Calculated properties

Crystal, Space group, System, Functional, Calculated energy band gap [eV]
Hf6CN2, P-31m, -0.5% biaxial strain in the (10-10) plane, r2SCAN meta-GGA, 0.0